Calculated properties

compound; case; functional; remark; result
a-InGaO (In:Ga = 1:2); "O atom (bonded to 2 In and 1 Ga; 3.10 Å from the defect) at an O vacancy with one H 3.4 Å away (charge +1; as H on metal; the missing O was bonded to 1 In and 3 Ga; the metals nearest to the vacant site are Ga at 1.8 Å, Ga at 2.0 Å, Ga at 2.2 Å, In at 2.7 Å and Ga at 3.3 Å)"; HSE06 on r2SCAN geometries; "such values missed their lab check; a learned potential made the glass"; quadrupole coupling C_Q of ¹⁷O 3.92 MHz
amorphous Ga-Zn oxide (Ga:Zn = 1:5); "O atom (bonded to 4 Zn; 2.80 Å from the defect) at interstitial H (charge +1; as a hydroxyl; nearest metals Zn at 2.4 Å, Zn at 2.4 Å, Zn at 2.5 Å, Zn at 2.6 Å and Zn at 2.8 Å)"; DFT (r2SCAN); "such values missed their lab check; a learned potential made the glass; includes a lasting rearrangement of the glass"; "quadrupole coupling C_Q of ¹⁷O 2.17 MHz; field-gradient asymmetry η 0.39"
amorphous 1:4:1 indium-gallium-zinc oxide; O atom (bonded to 2 Ga and 1 Zn at 1.81 to 1.95 Å), defect-free quenched configuration #6; HSE06 on r2SCAN geometries; "such values missed their lab check; a learned potential made the glass"; quadrupole coupling C_Q of ¹⁷O 5.18 MHz
amorphous In-Ga oxide (In:Ga = 1:5); "O atom (bonded to 1 In and 3 Ga; 3.20 Å from the defect) at interstitial H (charge +1; as a hydroxyl; nearest metals Ga at 2.5 Å, In at 2.6 Å, Ga at 2.6 Å, Ga at 2.7 Å and In at 2.8 Å)"; DFT (r2SCAN); "such values missed their lab check; a learned potential made the glass"; "quadrupole coupling C_Q of ¹⁷O 5.25 MHz; field-gradient asymmetry η 0.11"
a-InZnO (In:Zn = 5:1); O atom (bonded to 3 In and 1 Zn at 2.04 to 2.28 Å), defect-free quenched configuration #6; DFT (r2SCAN); "such values missed their lab check; a learned potential made the glass"; "quadrupole coupling C_Q of ¹⁷O -3.08 MHz; field-gradient asymmetry η 0.85"
a-GaZnO (Ga:Zn = 2:1); "O atom (bonded to 1 Ga and 3 Zn; to 1 Ga and 2 Zn without the defect; 2.82 Å from the defect) at an O vacancy holding one H (charge -1; as H on metal; the missing O was bonded to 3 Ga; nearest metals Ga at 1.5 Å, Ga at 1.7 Å, Ga at 2.1 Å, Zn at 3.6 Å and Ga at 3.6 Å)"; HSE06 on r2SCAN geometries; "such values missed their lab check; a learned potential made the glass; metals trap two of the electrons"; quadrupole coupling C_Q of ¹⁷O -3.14 MHz
amorphous Ga-Zn oxide (Ga:Zn = 1:1); "O atom (bonded to 2 Ga and 1 Zn; 3.08 Å from the defect) at an O vacancy (charge +2; the missing O was bonded to 1 Ga and 2 Zn; nearest metals Ga at 2.3 Å, Zn at 2.4 Å, Zn at 2.9 Å, Ga at 2.9 Å and Ga at 3.1 Å)"; DFT (r2SCAN); "such values missed their lab check; a learned potential made the glass"; "quadrupole coupling C_Q of ¹⁷O 6.41 MHz; field-gradient asymmetry η 0.15"
a-GaZnO (Ga:Zn = 5:1); "O atom (bonded to 2 Ga and 1 Zn; 3.60 Å from the defect) at an O vacancy holding two H (charge 0; as two H on metals; the missing O was bonded to 3 Ga; nearest metals Ga at 1.7 Å, Ga at 1.9 Å, Ga at 2.1 Å, Zn at 2.9 Å and Ga at 3.0 Å)"; DFT (r2SCAN); "such values missed their lab check; a learned potential made the glass"; "quadrupole coupling C_Q of ¹⁷O 5.58 MHz; field-gradient asymmetry η 0.46"
amorphous form of Ga2O3; "O atom (bonded to 3 Ga; 3.42 Å from the defect) at an O vacancy holding two H (charge +2; as one H on metal and a hydroxyl; the missing O was bonded to 3 Ga; nearest metals Ga at 1.9 Å, Ga at 2.3 Å, Ga at 2.5 Å, Ga at 2.7 Å and Ga at 2.9 Å)"; LAK on r2SCAN geometries; "such values missed their lab check; a learned potential made the glass"; quadrupole coupling C_Q of ¹⁷O 6.08 MHz
amorphous 10:1:1 indium-gallium-zinc oxide; "O atom (neighbours Zn at 1.88 Å (which has 3 O), In at 2.18 Å (5 O), In at 2.29 Å (6 O), In at 2.36 Å (6 O); 2.85 Å from the defect) at an O vacancy (charge +2; the missing O was bonded to 2 In and 1 Zn; nearest metals In at 2.4 Å, Zn at 2.5 Å, In at 2.6 Å, In at 3.3 Å and In at 3.6 Å)"; LAK on r2SCAN geometries; "such values missed their lab check; a learned potential made the glass; the structure isn't a minimum in HSE06; includes a lasting rearrangement of the glass; the sign means little, as η is near 1"; "quadrupole coupling C_Q of ¹⁷O 1.48 MHz; field-gradient asymmetry η 0.92"
a-InGaO (In:Ga = 3:1); "O atom (bonded to 3 In and 1 Ga; to 2 In and 1 Ga without the defect; 2.95 Å from the defect) at an O vacancy holding one H (charge -1; as H on metal; the missing O was bonded to 3 In and 1 Ga; nearest metals Ga at 1.7 Å, In at 1.9 Å, In at 2.4 Å, In at 2.5 Å and In at 3.6 Å)"; LAK on r2SCAN geometries; "such values missed their lab check; a learned potential made the glass; it may ionize in a larger cell; metals trap two of the electrons, and in HSE06 such forms are almost never as stable as charge +1; the sign means little, as η is near 1"; quadrupole coupling C_Q of ¹⁷O -3.60 MHz
amorphous 2:3:1 indium-gallium-zinc oxide; "O atom (bonded to 3 Ga; 3.51 Å from the defect) at interstitial H (charge +1; as a hydroxyl; nearest metals Ga at 2.3 Å, In at 2.6 Å, In at 2.7 Å, In at 2.9 Å and In at 2.9 Å)"; HSE06 on r2SCAN geometries; "such values missed their lab check; a learned potential made the glass"; quadrupole coupling C_Q of ¹⁷O 6.14 MHz
amorphous 5:1:3 indium-gallium-zinc oxide; "O atom (neighbours Ga at 1.79 Å (which has 4 O), Zn at 1.94 Å (4 O), In at 2.23 Å (4 O); 3.48 Å from the defect) at an O vacancy holding one H (charge -1; as H on metal; the missing O was bonded to 2 In, 1 Ga and 1 Zn; nearest metals Ga at 1.8 Å, In at 2.1 Å, In at 2.2 Å, Zn at 2.2 Å and In at 3.5 Å)"; HSE06 on r2SCAN geometries; "such values missed their lab check; a learned potential made the glass; it may ionize in a larger cell; metals trap two of the electrons, and in HSE06 such forms are almost never as stable as charge +1"; "quadrupole coupling C_Q of ¹⁷O 4.87 MHz; field-gradient asymmetry η 0.71"
a-GaZnO (Ga:Zn = 1:2); "O atom (bonded to 4 Zn; 3.14 Å from the defect) at an O vacancy (charge +2; the missing O was bonded to 1 Ga and 3 Zn; nearest metals Ga at 2.1 Å, Zn at 2.4 Å, Zn at 2.4 Å, Zn at 2.6 Å and Zn at 3.3 Å)"; LAK on r2SCAN geometries; "such values missed their lab check; a learned potential made the glass; includes a lasting rearrangement of the glass; the sign means little, as η is near 1"; quadrupole coupling C_Q of ¹⁷O 1.53 MHz
amorphous 3:2:1 indium-gallium-zinc oxide; "O atom (bonded to 2 In and 1 Ga; 3.06 Å from the defect) at an O vacancy (charge 0; the missing O was bonded to 3 In and 1 Ga; nearest metals Ga at 1.6 Å, In at 2.0 Å, In at 2.6 Å, In at 2.6 Å and In at 3.6 Å)"; HSE06 on r2SCAN geometries; "such values missed their lab check; a learned potential made the glass"; quadrupole coupling C_Q of ¹⁷O 6.36 MHz
amorphous 5:1:6 indium-gallium-zinc oxide; "O atom (bonded to 2 In and 2 Zn; 3.21 Å from the defect) at interstitial H (charge -1; as H on metal; nearest metals Zn at 1.7 Å, Zn at 1.9 Å, In at 2.3 Å, Zn at 2.5 Å and Zn at 3.1 Å)"; LAK on r2SCAN geometries; "such values missed their lab check; a learned potential made the glass; usually not the lowest form at this charge; includes a lasting rearrangement of the glass"; quadrupole coupling C_Q of ¹⁷O 1.32 MHz
amorphous In-Ga-Zn oxide (In:Ga:Zn = 1:2:1); "O atom (bonded to 2 In and 1 Ga; 2.90 Å from the defect) at an O vacancy holding one H (charge +1; as H on metal; the missing O was bonded to 1 In and 2 Ga; nearest metals Ga at 1.6 Å, Ga at 2.8 Å, In at 2.8 Å, In at 2.9 Å and Zn at 3.2 Å)"; HSE06 on r2SCAN geometries; "such values missed their lab check; a learned potential made the glass"; quadrupole coupling C_Q of ¹⁷O 4.87 MHz
amorphous 3:1:2 indium-gallium-zinc oxide; "O atom (bonded to 2 In, 1 Ga and 1 Zn; 3.24 Å from the defect) at an O vacancy holding two H (charge +2; as one H on metal and a hydroxyl; the missing O was bonded to 4 In; nearest metals In at 2.1 Å, In at 2.3 Å, In at 2.3 Å, In at 2.6 Å and Ga at 3.5 Å)"; DFT (r2SCAN); "such values missed their lab check; a learned potential made the glass"; "quadrupole coupling C_Q of ¹⁷O 3.85 MHz; field-gradient asymmetry η 0.40"
a-InZnO (In:Zn = 1:2); "O atom (bonded to 1 In and 3 Zn; 3.07 Å from the defect) at an O vacancy holding two H (charge +2; as one H on metal and a hydroxyl; the missing O was bonded to 2 In and 2 Zn; nearest metals In at 2.1 Å, Zn at 2.1 Å, Zn at 2.4 Å, In at 2.8 Å and Zn at 3.0 Å)"; LAK on r2SCAN geometries; "such values missed their lab check; a learned potential made the glass"; quadrupole coupling C_Q of ¹⁷O -2.60 MHz
amorphous In-Zn oxide (In:Zn = 2:1); "O atom (bonded to 2 In and 1 Zn; 2.82 Å from the defect) at interstitial H (charge -1; as H on metal; nearest metals Zn at 1.7 Å, In at 2.0 Å, Zn at 2.5 Å, In at 3.1 Å and In at 3.3 Å)"; DFT (r2SCAN); "such values missed their lab check; a learned potential made the glass; usually not the lowest form at this charge; includes a lasting rearrangement of the glass"; "quadrupole coupling C_Q of ¹⁷O 5.27 MHz; field-gradient asymmetry η 0.06"
a-InZnO (In:Zn = 1:3); "O atom (bonded to 1 In and 3 Zn; 3.32 Å from the defect) at interstitial H (charge +1; as a hydroxyl; nearest metals Zn at 2.4 Å, Zn at 2.5 Å, Zn at 2.7 Å, In at 2.8 Å and Zn at 3.0 Å)"; HSE06 on r2SCAN geometries; "such values missed their lab check; a learned potential made the glass"; quadrupole coupling C_Q of ¹⁷O 2.22 MHz
amorphous 2:1:1 indium-gallium-zinc oxide; "O atom (bonded to 3 In and 1 Zn; 3.20 Å from the defect) at an O vacancy (charge +2; the missing O was bonded to 1 In, 2 Ga and 1 Zn; nearest metals Ga at 2.1 Å, Ga at 2.3 Å, In at 2.7 Å, Ga at 3.0 Å and Zn at 3.0 Å)"; DFT (r2SCAN); "such values missed their lab check; a learned potential made the glass; includes a lasting rearrangement of the glass"; "quadrupole coupling C_Q of ¹⁷O 4.77 MHz; field-gradient asymmetry η 0.20"
amorphous In-Ga-Zn oxide (In:Ga:Zn = 1:1:4); "O atom (bonded to 1 Ga and 2 Zn; 2.89 Å from the defect) (the higher in coupling of 2 such) at interstitial H (charge -1; as H on metal; nearest metals Zn at 1.6 Å, Ga at 2.2 Å, Ga at 2.6 Å, Ga at 3.0 Å and Zn at 3.1 Å)"; LAK on r2SCAN geometries; "such values missed their lab check; a learned potential made the glass; usually not the lowest form at this charge; includes a lasting rearrangement of the glass"; quadrupole coupling C_Q of ¹⁷O 4.49 MHz
amorphous InGaZnO4 generated with a cooling rate of 3 K/ps; "O atom (bonded to 1 In, 1 Ga and 1 Zn; 3.32 Å from the defect) at an O vacancy holding one H (charge +1; as H on metal; the missing O was bonded to 1 In, 1 Ga and 1 Zn; nearest metals Ga at 1.9 Å, Zn at 1.9 Å, In at 2.2 Å, Ga at 3.5 Å and Ga at 3.5 Å)"; DFT (r2SCAN); "such values missed their lab check; a learned potential made the glass"; "quadrupole coupling C_Q of ¹⁷O 4.94 MHz; field-gradient asymmetry η 0.89"